Formula & Symmetry & Theory & Result \\
\hline
NiSi$_3$Y$_2$ & P6/mmm & r²SCAN & average Bader charge of Y 1.69 e; average Bader charge of Ni -1.04 e; average Bader charge of Si -0.78 e \\
CoTa3S6 & P6322 & r²SCAN & average Bader charge of Co 0.88 e; average Bader charge of Ta 1.72 e; average Bader charge of S -1.01 e \\
Sr2PtAgN & P4/mmm & r²SCAN & average Bader charge of Sr 1.38 e; average Bader charge of Pt -0.40 e; average Bader charge of Ag -1.05 e; average Bader charge of N -1.30 e \\
Ga$_2$IrLaRh & I-4m2 & r²SCAN & average Bader charge of La 1.62 e; average Bader charge of Rh -0.73 e; average Bader charge of Ir -1.17 e; average Bader charge of Ga 0.14 e \\
CaPPt$_3$ & P4/nmm & r²SCAN & average Bader charge of Ca 1.47 e; average Bader charge of Pt -0.51 e; average Bader charge of P 0.05 e \\
Er$_5$S$_7$ & C2/m & r²SCAN & average Bader charge of Er 1.92 e; average Bader charge of S -1.37 e \\
AgLa$_6$Si$_2$ & Immm & r²SCAN & average Bader charge of La 0.85 e; average Bader charge of Ag -1.79 e; average Bader charge of Si -1.65 e \\
Co(NH$_3$)$_3$(CN)$_3$ & R-3 & r²SCAN+rVV10 & average Bader charge of Co 1.16 e; average Bader charge of C 0.87 e; average Bader charge of N -1.30 e; average Bader charge of H 0.45 e \\
MoNi$_3$Pt & P-1 & r²SCAN & average Bader charge of Mo 0.77 e; average Bader charge of Ni 0.00 e; average Bader charge of Pt -0.76 e \\
Ni$_9$VY$_2$ & P4/mmm & r²SCAN & average Bader charge of Y 1.49 e; average Bader charge of V 1.13 e; average Bader charge of Ni -0.46 e \\
KNi2In9 & P6/mmm & r²SCAN & average Bader charge of K 0.77 e; average Bader charge of Ni -0.57 e; average Bader charge of In 0.04 e \\
AgMg$_6$Rh & I4/mmm & r²SCAN & average Bader charge of Mg 0.92 e; average Bader charge of Rh -3.67 e; average Bader charge of Ag -1.82 e \\
In2GeS4 & Pnma & r²SCAN & average Bader charge of In 1.40 e; average Bader charge of Ge 0.91 e; average Bader charge of S -0.93 e \\
SeSn$_3$Te$_2$ & P-3m1 & r²SCAN+rVV10 & average Bader charge of Sn 0.76 e; average Bader charge of Te -0.69 e; average Bader charge of Se -0.89 e \\
CoSc$_3$ & Pnma & r²SCAN & average Bader charge of Co -2.99 e \\
C14H18Br2N2 & P1 & r²SCAN+rVV10 & average Bader charge of C 0.12 e; average Bader charge of H 0.13 e; average Bader charge of N -1.24 e; average Bader charge of Br -0.74 e \\
CrHf$_2$Na$_2$Te$_6$ & C2/m & r²SCAN+rVV10 & average Bader charge of Na 0.85 e; average Bader charge of Cr 1.00 e; average Bader charge of Hf 1.86 e; average Bader charge of Te -1.07 e \\
O$_{12}$Ru$_2$ScSr$_6$ & C2/m & r²SCAN & average Bader charge of Sr 1.60 e; average Bader charge of Sc 2.04 e; average Bader charge of Ru 1.97 e; average Bader charge of O -1.30 e \\
Ba$_2$Bi$_3$Sn & Pnma & r²SCAN+rVV10 & average Bader charge of Ba 1.25 e; average Bader charge of Sn -0.14 e; average Bader charge of Bi -0.79 e \\
Bi$_2$ClLaO$_4$ & P4/mmm & r²SCAN & average Bader charge of La 2.18 e; average Bader charge of Bi 1.89 e; average Bader charge of O -1.30 e; average Bader charge of Cl -0.78 e \\
C$_3$H$_6$BiN$_9$O & P2$_1$/c & r²SCAN+rVV10 & average Bader charge of Bi 1.98 e; average Bader charge of C 0.29 e; average Bader charge of O -1.24 e; average Bader charge of N -0.23 e; average Bader charge of H 0.07 e \\
Hf$_6$RhSe$_2$ & P-62m & r²SCAN & average Bader charge of Hf 0.92 e; average Bader charge of Rh -2.26 e; average Bader charge of Se -1.63 e \\
NiP$_2$Rb$_2$ & Cmcm & r²SCAN+rVV10 & average Bader charge of Rb 0.75 e; average Bader charge of Ni 0.06 e; average Bader charge of P -0.78 e \\
O$_6$SeSr$_3$ & Cc & r²SCAN & average Bader charge of Sr 1.61 e; average Bader charge of Se 2.87 e; average Bader charge of O -1.28 e \\